Calculated properties

hybrid DFT (HSE06) run on Zn₅Se₂Te₃ (space group Imm2, #44) finished: volume = 26.6 Å³ per atom
hybrid DFT (HSE06) run on CoAg (space group P3m1), (11-20) surface, 6.7 Å film (remark: doubtful: the cells may be in different spin or electronic states, so their differences needn't come from the stated change) finished: net magnetization = 1.03 μB/atom
SOGGA11 run on NaAgIn₂Te₄ (space group I4̄2m, #121), cadmium replacing indium, 1 in 8 (remark: doubtful: it includes the strain energy of another functional's geometry) finished: substitution energy = 0.63 eV
DFT (r2SCAN) run on BaAgBi (space group P4/nmm, #129), (100) surface plane, 7.5 Å film finished: ionisation energy = 3.47 eV
vdW-DF-cx run on LaAuSi (space group P6̄m2, #187), strontium replacing lanthanum, 1 in 8 finished: electronic DOS in a window of about ±0.4 eV centered on the Fermi energy = 0.656 states/eV per atom
DFT (LDA) run on BaIrGe (space group P4/nmm, #129), (100) surface plane, 4.2 Å film (remark: doubtful) finished: electronic DOS in a window of about ±0.2 eV centered on the Fermi energy = 0.893 states/eV per atom
DFT (r2SCAN) run on SrCuGa6 (space group P4/mmm), neutral Ga vacancy (next to 5 Ga), 32-atom cell, from the pure elements finished: ΔEf = 1.13 eV
BEEF-vdW run on La₈CuSn₂ (space group P1̄, #2), antimony replacing tin, 1 in 6 finished: electronic DOS in a window of about ±0.4 eV centered on the Fermi energy = 1.278 states/eV per atom
r2SCAN+D4 run on SrH₂S₂ (space group P3̄m1, #164), nanosheet, 4 layers finished: average electron effective mass = 0.68 m0
DFT (r2SCAN) run on Ca₃SnF₂ (space group Cmcm, #63), sodium replacing calcium (4-fold site), 1 in 12 finished: substitution energy = 1.41 eV
r2SCAN+SOC run on Nb3V8Al (space group P3m1), neutral Al-on-Nb antisite (next to 4 Nb and 12 V), 36-atom cell finished: electronic DOS in a window of about ±0.4 eV centered on the Fermi energy = 1.134 states/eV per atom
hybrid DFT (HSE06) run on WSTe, neutral tellurium vacancy in a sheet, 48-atom cell finished: vertical height h between the lowest and highest atoms = 3.600 Å, mean radial shift ⟨Δr⟩ of the defect's first neighbours (negative if inward) = -0.072 Å, maximum displacement of a host atom from its unrelaxed position = 0.200 Å